DFT results

DFT (r2SCAN) run on Zn4SeS3 (P-43m), interstitial Cr, an ordered alloy finished: Bader charge of the Cr atom in charge state +3 = 1.33 e, Bader charge of the Cr atom in charge state +2 = 1.16 e, Bader charge of the Cr atom in charge state +1 = 0.85 e, Bader charge of the Cr atom in charge state 0 = 0.79 e
r2SCAN+rVV10 run on monoclinic As2Se3 (P21/c), interstitial Cr (remark: this charge state isn't settled) finished: Bader charge of the Cr atom in charge state +1 = 1.00 e